{"formula": "Bi1 Cr2 Ga1 S6", "sg": "#11", "case": "for T = 300 K", "xc": "DFT (r2SCAN)", "percentage ratio of third-order to harmonic forces under classical thermal sampling": 16, "4ph percentage of the scattering rate of heat-carrying modes": 6, "100 × κ_C/(κ_P + κ_C)": 2}
{"formula": "CuZn(SO4)2", "sg": "P21/c", "case": "at 300 K", "xc": "DFT (r2SCAN)", "percentage ratio of third-order to harmonic forces under classical thermal sampling": 13, "4ph percentage of the scattering rate of heat-carrying modes": 15, "100 × κ_C/(κ_P + κ_C)": 16}